1. CsSbF6 (space group R-3), (11-20) surface, 8.2 Å film: HSE06@PBE conduction band minimum below the vacuum level 3.84 eV
2. CdI2-type magnesium bromide, isolated sheet, 2 monolayers: PBEsol+D3(BJ) conduction band minimum below the vacuum level 2.18 eV
3. MgCdSTe (space group P3m1), (11-20) surface, 6.5 Å film: PBEsol conduction band minimum below the vacuum level 3.76 eV
4. zinc metasilicate (ZnSiO3) (space group No. 12), (1 0 0)-oriented surface, 11.8 Å slab: LDA conduction band minimum below the vacuum level 5.05 eV
5. MgZnO2 (space group P3m1), (11-20) surface, 8.2 Å film: PBE conduction band minimum below the vacuum level 3.18 eV
6. BiSbTe3 (space group No. 160), isolated sheet, 3 monolayers: optB86b-vdW (remark: doubtful) conduction band minimum below the vacuum level 4.51 eV
7. platinum disulfide (PtS2) (space group No. 164), isolated sheet, 2 monolayers: rSCAN conduction band minimum below the vacuum level 4.92 eV
8. AgInAsI (space group R3m), (11-20) surface, 8.6 Å film: PBE conduction band minimum below the vacuum level 3.91 eV
9. cotunnite-type barium hydride, (0 0 1)-oriented surface, 11.6 Å slab: r2SCAN conduction band minimum below the vacuum level 0.83 eV
10. γ-TaNO, (1 0 0)-oriented surface, 18.6 Å slab: PW91 conduction band minimum below the vacuum level 4.67 eV
11. lutetium fluoride (LuF3) (space group No. 164), (10-10)-oriented surface, 6.7 Å slab: PBEsol conduction band minimum below the vacuum level 2.14 eV
12. IGZO (InGaZnO4) (space group No. 160), (11-20)-oriented surface, 8.2 Å slab: LDA conduction band minimum below the vacuum level 4.91 eV
13. CdHgS2 (cadmium mercury sulfide) (space group No. 160), (11-20)-oriented surface, 4.1 Å slab: PBEsol conduction band minimum below the vacuum level 4.13 eV
14. HgZnTe2 (space group R3m), (11-20) surface, 6.7 Å film: PBE+D3 conduction band minimum below the vacuum level 3.91 eV
15. molybdenum sulfide selenide (MoSeS) (space group No. 164), isolated sheet, 4 monolayers: HSE06@PBE conduction band minimum below the vacuum level 4.33 eV
16. 4H-tin disulfide, isolated sheet, 1L: HSE06@PBE conduction band minimum below the vacuum level 4.94 eV [measured: SnS2 (P-3m1): electron affinity 4.16 eV (single crystal, 300 K, slight surface contamination, possible band bending, XPS and IPES)]